Within WC, CuAu-type InGaAs2 (remark: doubtful: it includes the strain energy of another functional's geometry) is found to have a relative energy E_rel (reference: P3m1 structure) of -18.67 meV atom⁻¹.

4H-SiC (P63mc) (started as P63mc (form 2)) was studied in rev-vdW-DF2, where its relative energy E_rel (reference: P3m1 structure) equals -792.9 meV atom⁻¹.

MgZn2O3 (P63mc) was studied in rigid-ion Morse (force field), where its relative energy E_rel (reference: P3m1 structure) equals -0.01 meV atom⁻¹.

Within PW91, NaNbO2 (R-3m) (remark: doubtful: it includes the strain energy of another functional's geometry) is found to have a relative energy E_rel (reference: P3m1 structure) of -373.7 meV atom⁻¹.

Within DFT (PBE), 15R-ZnS (R3m) is found to have a relative energy E_rel (reference: P3m1 structure) of 0.44 meV atom⁻¹.

Within DFT (PBEsol), SiGe (P63/mmc) (remark: doubtful: it includes the strain energy of another functional's geometry) is found to have a relative energy E_rel (reference: P3m1 structure) of 263.9 meV atom⁻¹.

CdHgSe2 (R3m) was studied in PBE+D3, where its relative energy E_rel (reference: P3m1 structure) equals -4.43 meV atom⁻¹.

Zn2SSe (R3m) was studied in Stillinger-Weber (force field), where its relative energy E_rel (reference: P3m1 structure) equals 1.10 meV atom⁻¹.

Within DFT (r2SCAN), NaSbTe2 (R-3m) is found to have a relative energy E_rel (reference: P3m1 structure) of -121.7 meV atom⁻¹.

SnSi2 (P6/mmm) was studied in DFT-LDA (remark: doubtful: it includes the strain energy of another functional's geometry), where its relative energy E_rel (reference: P3m1 structure) equals 227.9 meV atom⁻¹.

Within optB86b-vdW, ReRu (Pm-3m) (remark: doubtful: it includes the strain energy of another functional's geometry) is found to have a relative energy E_rel (reference: P3m1 structure) of 629.7 meV atom⁻¹.

Within DFT (PBE), SiSn (Pm-3m) (remark: doubtful: it includes the strain energy of another functional's geometry) is found to have a relative energy E_rel (reference: P3m1 structure) of 370.3 meV atom⁻¹.

Within EAM (force field), B2 TiCu (started as CsCl type) is found to have a relative energy E_rel (reference: P3m1 structure) of -193.9 meV atom⁻¹.

Al2PAs (P-4m2) was studied in MACE-MPA-0+D3(BJ) (machine-learned potential), where its relative energy E_rel (reference: P3m1 structure) equals -4.57 meV atom⁻¹.

B2 MgAg (Pm-3m) was studied in DFT (PBEsol) (remark: doubtful), where its relative energy E_rel (reference: P3m1 structure) equals -187.1 meV atom⁻¹.

SnGe (P63/mmc) was studied in GFN1-xTB (tight binding), where its relative energy E_rel (reference: P3m1 structure) equals -208.2 meV atom⁻¹.